formula & symmetry & system & method & remark & work function [eV] & experiment \\
\hline
(100)-oriented FeRuTi$_{6}$ surface & I4/mmm, #139 & thickness t = 4.2 Å & DFT-PBEsol & - & 4.15 & - \\
(100)-oriented ordered Hf$_{0.5}$Zr$_{0.5}$NbSn surface & I4mm, #107 & thickness t = 4.0 Å & SOGGA & - & 4.02 & - \\
(001)-oriented Ag$_{3}$Au$_{2}$ surface & C2/m, #12 & thickness t = 4.5 Å & vdW-DF-cx & - & 4.48 & - \\
(11$\bar{2}$0)-oriented AlGaIrCa surface & R3m, #160 & thickness t = 8.5 Å & DFT (r2SCAN) & - & 4.07 & - \\
Y6N5F & - & (010) film, about 10 Å thick ({110} on the underlying cubic axes) & DFT (r2SCAN) & - & 2.94 & - \\
(11$\bar{2}$0)-oriented Co$_{3}$Fe surface & R$\bar{3}$m, #166 & thickness t = 6.2 Å & DFT-PBEsol & - & 4.45 & - \\
HfTa4Si3 & I4/mcm & (101) surface, 6.8 Å film & HISS & - & 3.98 & - \\
(100)-oriented CoHfSi$_{2}$ surface & Cmcm, #63 & thickness t = 9.3 Å & r²SCAN+rVV10 & - & 4.64 & - \\
(001)-oriented W$_{6}$NbTa$_{5}$ surface & Immm, #71 & thickness t = 13.6 Å & hybrid DFT (HSE06) & doubtful: the k-mesh, or the interpolation on it, may be too coarse & 4.91 & - \\
Ta3Nb4 & I4/mmm & (110) surface, 11.6 Å film & hybrid DFT (HSE06) & - & 4.79 & - \\
(101)-oriented Zn$_{4}$PdPt$_{5}$ surface & P4/mmm, #123 & thickness t = 11.1 Å & DFT (r2SCAN) & - & 4.50 & - \\
(11$\bar{2}$0)-oriented Sc$_{2}$MgO surface & R3m, #160 & thickness t = 8.0 Å & DFT (LDA) & - & 3.28 & - \\
(100)-oriented Cu$_{2}$LaP$_{2}$ surface & I4/mmm, #139 & thickness t = 5.8 Å & r²SCAN+SOC & - & 4.01 & - \\
(100)-oriented SnMg$_{2}$SrSi surface & I4mm, #107 & thickness t = 9.2 Å & hybrid DFT (HSE06) & - & 3.29 & - \\
Ni$_{2}$ZrMg & - & (110) slab, slab thickness of about 9 Å & DFT (r2SCAN) & - & 3.90 & - \\
(110)-oriented Ga$_{2}$NiV surface & P4/mmm, #123 & thickness t = 3.8 Å & DFT (r2SCAN) & - & 4.47 & - \\
(100)-oriented MnSn$_{2}$Te$_{4}$ surface & C2/m, #12 & thickness t = 6.8 Å & DFT-PBEsol & - & 4.22 & - \\
(001)-oriented PdV surface & P4/nmm, #129 & thickness t = 17.8 Å & hybrid DFT (HSE06) & - & 5.02 & - \\
(100)-oriented PdPtFeV surface & I$\bar{4}$m2, #119 & thickness t = 7.5 Å & DFT (r2SCAN) & doubtful & 4.29 & - \\
(100)-oriented Ni$_{2}$Pd surface & Immm, #71 & thickness t = 3.9 Å & DFT-PBEsol & - & 4.68 & - \\
(100)-oriented Sr$_{4}$Sb$_{2}$N surface & I4/mmm, #139 & thickness t = 12.6 Å & DFT-PBEsol & - & 3.39 & - \\
(0001)-oriented Ni$_{2}$RhSc$_{4}$ surface & R$\bar{3}$m, #166 & thickness t = 21.6 Å & DFT (LDA) & - & 2.05 & - \\
(11$\bar{2}$0)-oriented hcp gold surface & - & thickness t = 8.5 Å & hybrid DFT (HSE06) & doubtful & 4.92 & Au (phase not stated): work function = 5.1 eV (clean surface in vacuum) \\
(110)-oriented Ni$_{4}$HfMg$_{3}$ surface & P4/mmm, #123 & thickness t = 8.7 Å & DFT (r2SCAN) & - & 3.97 & - \\
V2CuGa & P21/m & (010) surface, 9.4 Å film & vdW-DF3-opt1 & - & 4.20 & - \\
(10$\bar{1}$1)-oriented Ga$_{2}$Ru$_{2}$V$_{3}$ surface & R$\bar{3}$m, #166 & thickness t = 10.7 Å & DFT-PBEsol & - & 4.63 & - \\
TiHf$_{2}$Se$_{4}$Te$_{2}$ & Cm, #8 & free-standing 2D crystal, 2-layer stack & r²SCAN+rVV10 & doubtful & 5.13 & - \\
(11$\bar{2}$0)-oriented ZrScPSe surface & R3m, #160 & thickness t = 9.2 Å & hybrid DFT (HSE06) & - & 3.38 & - \\
Mg3Sc3Pd2Au & P-62m & (10-10) surface, 12.4 Å film & DFT (r2SCAN) & - & 3.50 & - \\
La8Al2Ge & C2/m & (001) surface, 13.4 Å film & hybrid DFT (HSE06) & - & 2.71 & - \\
K$_{2}$IrBr$_{6}$ (potassium hexabromoiridate) & C2/m, #12 & (001) surface, thickness t = 5.9 Å & DFT (LDA) & - & 5.77 & - \\
Al$_{2}$In$_{3}$Ti$_{3}$ & - & (10$\bar{1}$0) slab, roughly 13 angstroms thick, using the ordered phase's crystallographic axes, outermost aluminum atoms replaced by gallium & SOGGA & - & 3.88 & - \\